Calculated properties

Pt on 1L 1T-HfSe2 (one adsorbed atom) was studied in r2SCAN+rVV10 (remark: this method missed its lab check on metal adatoms), where its adatom adsorption energy, E_ads = E(slab+atom) − E(slab) − E(atom) equals -4.710 eV. Within rev-vdW-DF2, the reaction Ta((CH3)3CN)(N(CH3)2)2N* + H* → Ta((CH3)3CN)(N(CH3)2)N* + HN(CH3)2* on N-terminated ε-TaN(10-11) (remark: this method missed its lab check) is found to have an activation barrier with respect to the separately adsorbed reactants of 1.75 eV. Cu [Fm-3m] (in shear on (001) along [110], other stresses relaxed) was studied in RPBE (remark: past the first instability in r2SCAN), where its true shear stress at a shear strain of 14% equals 7.25 GPa. hydrolytic cleavage of the indium–arsenic bond of the InAs model compound In(OH)2(H2O)-AsH2 by H3O⁺ in aqueous acid (3 extra explicit H2O, [etchant] = 1 M, hydrolysis pathway) was studied in PBE0-D3(BJ)/SMD//B3LYP-D4 (remark: this method missed its lab check; the metal has fewer neighbors than in many solids, so may react far more easily than its film; the metal may hold too few waters; ωB97M-V's barriers on metals are below measured ones), where its decadic logarithm of the Eyring–Polanyi rate per bond in s⁻¹ at 25 °C with etchant at 1 mol dm⁻³ equals -2.7. a SnS-type PbGeSSe monolayer in which Ge and S sit on the upper side and Pb and Se on the lower side (second-lowest form kept from a search in a 2×2 cell, on the polar form's lattice, space group Cmm2) was studied in r2SCAN+rVV10 (remark: not checked against measurements; only roughly relaxed, and may have returned to the polar or another known form), where its energy relative to the polar phase equals -3.00 meV per 4-atom cell, its size of the electrostatic potential jump across it equals 1.27 V and its distance between the top and bottom atomic planes equals 2.81 angstrom. Within r2SCAN+rVV10, W on Hf's site near the interface of amorphous HfO2 on monolayer WSe2 (2.7 Å into the amorphous HfO2 from interface 1, at a site bonded to 7 O, Fermi level at the VBM of monolayer WSe2, against bcc W and hcp Hf) (remark: one site in one model; includes a wider rearrangement of the stack; not converged with the cell's size; not checked against measurements) is found to have an E_f (q = -1) of 8.41 eV. Within PBE0-D3(BJ)/SMD//B3LYP-D4, the aqueous cleavage of the Ge-Si bond of Ge(SiH3)2(OH)-SiH3 (a cluster model of SiGe) by water (helped by NH3) (3 further explicit waters, etchant at 1 mol/L, associative path) (remark: this method missed its lab check; ωB97M-V's barriers for Ge and SiGe are far above those from measured etch rates) is found to have an effective activation Gibbs energy at 25 °C (maximum rise above the lowest preceding minimum, reactants included) of 117.2 kJ mol⁻¹ and a decadic logarithm of the Eyring–Polanyi rate per bond in s⁻¹ at 25 °C with etchant at 1 mol dm⁻³ of -7.7. Within TASK, W_Zn near the a-Al2O3/a-InGaZn4O7 interface (2.7 Å into the a-InGaZn4O7 from interface 1) (remark: one site in one model; shallow levels aren't counted) is found to have a stable charge state q for any E_F in the a-InGaZn4O7 gap of 4 e. Within r2SCAN molecular dynamics, the recoil ejection of Cl from the surface of initially bare Al(111), then modified (added Cl: 14.5 per nm²) (kick along the outward normal to the Cl atom, which has 1 Cl-Al bond to the surface and is outermost, 0.83 nm² cell at 0 K, one trajectory after a recoil of 4.307 eV, the departing fragment being the kicked atoms with any ligands that hung on them, less any that have broken away) is found to have a restoring force acting on the outgoing fragment, t = 254.03 fs of 2.86 eV/Å and a restoring force acting on the outgoing fragment, t = 347.09 fs of 2.06 eV/Å. a shorted capacitor of polar (Pca21) Hf0.5Zr0.5O2 (111) between Rh(111) electrodes (10 cation planes thick, ordered alloy, fcc Rh strained to fit the film, abrupt single-domain model, polarization counted from cubic fluorite, planes counted from the interface that the polarization points away from) was studied in r2SCAN+rVV10 (remark: not checked against measurements), where its average cation charge from Bader analysis in cation layer 7 equals 2.67 e, its average cation charge from Bader analysis in cation layer 8 equals 2.67 e, its average cation charge from Bader analysis in cation layer 9 equals 2.67 e and its average cation charge from Bader analysis in cation layer 10 equals 2.54 e. The band of the O-H stretch of hydrogen-bonded OH bonded to Si (one mode per cell) at the reacting site after the step O-H* + MoCl5 → O-MoCl4* + HCl on Q³ α-cristobalite SiO2(101) surface (4.9 SiOH nm⁻²) (lateral cell size 1.6 nm²) was studied in DFT (PBEsol) (remark: not checked against measurements; the product may have lower forms), where its out-of-plane IR intensity per cell equals 77 km/mol. gaseous Fe(CO)2(NO)2 (name: dicarbonyldinitrosyliron) was studied in binary-encounter-Bethe (BEB) theory on Hartree-Fock orbitals with an ωB97M-V threshold (remark: not checked against measurements; its ionization threshold is unsure; spin-contaminated), where its Maxwellian-averaged ionization rate coefficient at an electron temperature of 2 eV equals 2.3e-16 m³/s, its Maxwellian-averaged ionization rate coefficient at an electron temperature of 3 eV equals 1.6e-15 m³/s, its Maxwellian-averaged ionization rate coefficient at an electron temperature of 5 eV equals 1.1e-14 m³/s and its Maxwellian-averaged ionization rate coefficient at an electron temperature of 10 eV equals 6.2e-14 m³/s. the surface reaction CH3CH2CHC_ads → CH3CHCHC_ads + H_ads on C54-type TiSi2(131) terminated by both Si and Ti atoms (axis convention a < b < c) was studied in RPBE//rev-vdW-DF2, where its activation energy from the adsorbed reactant equals 0.39 eV. Within rev-vdW-DF2//r2SCAN+rVV10, the reaction O-H* + WF6 → O-WF5* + HF (first ligand exchange) on chlorinated α-Al2O3(0001) (terminal Cl density 5.1 nm⁻², bridging OH density 5.1 nm⁻²) (periodic cell with a 1.37 nm² cross section) (remark: not checked against measurements; includes a rearrangement of the surface) is found to have an adsorption energy prior to reaction (negative values indicate binding) of -0.31 eV. The reaction O-H* + SiCl4 → O-SiCl3* + HCl (first ligand exchange) on hydroxylated β-Ga2O3(010) with 5.8 terminal OH nm⁻² plus 5.8 bridging OH nm⁻² (periodic cell with a 1.37 nm² cross section) was studied in r2SCAN+rVV10 (remark: other bonds change too), where its ZPE correction to the activation energy relative to the adsorbed state equals -0.06 eV. The etch step (*Si)2GeCl2 + HCl(g) → (*Si)GeCl3 + *SiH (HCl breaking the Ge-Si back bond; once the site has reacted with 1 HCl) on dimerized Si0.5Ge0.5(100)-(2×1) with all dimer atoms singly capped by chlorine (attack on the 2.43 Å bond of the Ge with pre-reaction bonds to Cl (2.17, 2.19 Å) and Si (2.41, 2.43 Å), in a cell of 1.22 nm²) was studied in HSE06-D3(BJ)//r2SCAN+rVV10 (remark: r2SCAN+rVV10 missed its lab check on barriers; includes the strain of a crowded layer; one random arrangement of the alloy), where its barrier height ΔE‡ above the adsorbed pre-reaction complex equals 1.93 eV, its transition-state energy relative to the separated reactants equals 1.72 eV, its ΔE‡_rev equals 2.00 eV and its overall barrier height (largest energy of any state relative to any preceding state) equals 1.93 eV. barium interstitial in amorphous Si2N2O (charge state 0, averaged over the lowest-energy site in each cell) was studied in r2SCAN meta-GGA (remark: this method missed its lab check; a learned potential made the glass; the guest binds to a flaw of the glass in some cells), where its shortest Ba–X distance (X = any atom) equals 2.56 angstrom. Cu at the coincidence interface of Mo(110) with Si-terminated 3C-SiC(111) (most stable site, one solute atom per 0.84 nm², matched at 6:5 surface cells, rotated by 19.5°, SiC strained by 2.3% and 0.2%) was studied in r2SCAN meta-GGA (remark: an idealized interface, with no sites tried inside the SiC), where its shortest Cu–Mo interatomic distance involving the solute equals 2.50 angstrom, its shortest Cu–Si interatomic distance involving the solute equals 2.51 angstrom, its shortest Cu–C interatomic distance involving the solute equals 2.65 angstrom, its Bader charge of the Cu solute equals -0.18 e, its Hirshfeld-projected local moment on the Cu impurity atom equals 0.00 μ_B and its copper solute atomic volume from Voronoi analysis equals 16.7 Å3. a single Mn adatom on Mo(211) was studied in transition-state theory on r2SCAN+rVV10 (remark: this method missed its lab check on barriers; the slab's magnetism may be an artefact), where its hopping rate per path in the second easiest direction at 25 °C equals 2.2e-12 s⁻¹, its hopping rate per path in the second easiest direction at 100 °C equals 1.7e-07 s⁻¹, its hopping rate per path in the second easiest direction at 250 °C equals 0.062 s⁻¹ and its hopping rate per path in the second easiest direction at 400 °C equals 75 s⁻¹. Zn in place of Al at the Σ = 5 (310) symmetric tilt grain boundary (tilt axis [001]) in θ-CuAl2 (Al substitutional site, 2.2 Å off the boundary plane, 1 solute/0.91 nm²) was studied in r2SCAN meta-GGA (remark: not checked against measurements), where its E_seg relative to a substitutional site in bulk CuAl2 (negative if bound) equals -0.06 eV. the reaction SiHI2* → SiI2* + H* on Mo/Si-terminated tetragonal MoSi2(110) was studied in harmonic transition-state theory on optB88-vdW//rev-vdW-DF2 (remark: the same calculation in rev-vdW-DF2 missed its lab check on barriers), where its 200 °C forward rate constant, log10(k/s⁻¹) equals 4.1, its 300 °C forward rate constant, log10(k/s⁻¹) equals 5.7, its 400 °C forward rate constant, log10(k/s⁻¹) equals 6.9 and its 300 °C reverse rate constant per site at unit coverages, log10(k/s⁻¹) equals 6.9. Within HSE06 hybrid DFT, H_i-N_O in A-lanthanum oxide (charge -1, spin 1/2, on the O site with 6 La at a mean 2.73 Å, about C3v symmetry, nucleus: O with 4 La at 2.30 to 2.42 Å and 1 H at 2.64 Å, 2.64 Å from the atom with the most spin, mean of 3 alike) (remark: this charge is never the stable one) is found to have a principal component of A(¹⁷O) with the smallest absolute value of 0.92 MHz, an intermediate-magnitude principal value of the ¹⁷O hyperfine tensor of 1.01 MHz, a principal component of A(¹⁷O) with the largest absolute value of -10.8 MHz and a core-polarisation term of the isotropic ¹⁷O HFCC of 2.82 MHz. Within G₀W₀@r2SCAN + r2SCAN relaxation energies, Pt_i in lead zirconate (PbZrO3) [Pbam, no. 55] (remark: a lower state may be missing; spin-orbit coupling matters here, and is left out; less sure for a partly filled d or f shell; a charge may not be stable; the host's gap is unsure; not converged with the cell's size; not checked against measurements) is found to have an E(+4/+3) - E_VBM of 0.95 eV and an E(+3/+2) - E_VBM of 1.05 eV. the wet-etch step in which aqueous OH⁻ breaks the Ti-O bond of the TiO2 cluster model Ti(OH)3-OTi(OH)3 (2 extra explicit H2O, [etchant] = 1 M, hydrolysis pathway) was studied in PBE0-D3(BJ)/SMD//B3LYP-D4 (remark: this method missed its lab check; the change with temperature is unreliable; the metal has fewer neighbors than in many solids, so may react far more easily than its film; the metal may hold too few waters; ωB97M-V's barriers on metals are below measured ones; forms with a further bridge, which can be much lower, were left out), where its decadic logarithm of the Eyring–Polanyi rate per bond in s⁻¹ at 80 °C with etchant at 1 mol dm⁻³ equals 6.4. Within r2SCAN meta-GGA, Y_Si in palladium silicide (Pd2Si) [P-62m, no. 189] (lowest-energy inequivalent site) is found to have a Bader charge on Y of 1.73 e, an Y site moment, m(Y) of 0 μ_B, a relaxation volume of 18.2 Å3, a shortest yttrium-palladium distance of 2.71 angstrom and a shortest yttrium-silicon distance of 3.22 angstrom. Au on Sn's site in rutile SnO2 [P42/mnm] (net spin 1 μB at charge 0 and 2 μB at charge -1) was studied in DD-r2SCAN (remark: the spin is unsure), where its acceptor ionization energy (0/−1) equals 2.89 eV and its E_CBM - E(0/−1) equals 1.09 eV. An O atom (neighbours Zn at 1.88 Å (which has 3 O), In at 2.12 Å (5 O), In at 2.19 Å (5 O); 2.44 Å from the defect) at an O vacancy (charge +2; the missing O was bonded to 1 In and 3 Zn; nearest metals In at 2.1 Å, Zn at 2.3 Å, Zn at 2.5 Å, Zn at 2.8 Å and Ga at 3.4 Å) in amorphous oxide with a metal composition of In:Ga:Zn = 1:1:2 (smeared by 1 eV, energy axis anchored to the peak position measured for ZnO) was studied in r2SCAN with half a core hole (remark: such values missed their lab check; a learned potential made the glass), where its O K-edge absorption onset at a cross section of 0.25 Mb equals 530.92 eV, its centre of gravity of the oxygen K-edge X-ray absorption spectrum over 528–548 eV equals 538.28 eV, its O K-edge XANES peak energy (peak 1 of 3) equals 532.5 eV, its E_peak (O K-edge XAS, 2nd of 3 peaks) equals 536.3 eV and its O K-edge XANES peak position (peak 3 of 3) equals 540.4 eV. the polar Pca2₁ phase of HfO2 with 6.25 cat.% Lu and compensating vacancies on 1.56% of O sites (film orientation (001), biaxial strain 0%, one Hf30Lu2O63 SQS, switching path: uniform, via Pbcm, oxygen through the cation planes) was studied in r2SCAN+rVV10, where its V/N_cation at the transition state equals 32.62 Å3 and its computed E_g (at the transition state) equals 3.70 eV. Within optB88-vdW//rev-vdW-DF2, the reaction Ir(MeCp)(cod)* → Ir(MeCp)* + cod* on Ir(111) precovered with 1.2 (MeCp) per nm² (1.61 nm² cell, cod: 1,5-cyclooctadiene) (remark: the same calculation in rev-vdW-DF2 missed its lab check on clean surfaces' barriers; a lower path, on which other bonds change too, may exist; DFT didn't follow the whole path; it binds differently on the clean surface; the clean surface's value is doubtful) is found to have an E_TS(covered) − E_TS(clean), both relative to the gas phase of 0.47 eV. Within HISS, Co_Si in 3C-silicon carbide (total spin moment of 1 μB in the 0 charge state and 2 μB in the -1 charge state, with a metastable structure in the -1 charge state) (remark: from an extrapolated curve; such barriers missed their lab check, and real ones can be far lower) is found to have a classical electron trapping barrier from configuration-coordinate potential energy curves, defect charge 0 before capture of 0.58 eV and a classical hole trapping barrier from configuration-coordinate potential energy curves, defect charge -1 before capture of 1.13 eV. Within r2SCAN on HSE06 geometries, Se_N in 2H-aluminum nitride (charge 0, spin 1/2, about Cs symmetry, nucleus: Al with 4 N at 1.86 to 1.90 Å, 4.96 Å from the atom with the most spin, mean of 2 alike) is found to have an atomic spin population (Voronoi partitioning) of 0.011 electrons. Within RPBE at r2SCAN's lattice, interstitial O next to interstitial O in cubic Y2O3 [Ia-3] (charge -2, C1 symmetry) is found to have a length of the defect's shortest O-O bond of 1.496 angstrom and an average O–Y distance over 4 Y neighbors of the defect O atom closest to Y of 2.206 angstrom.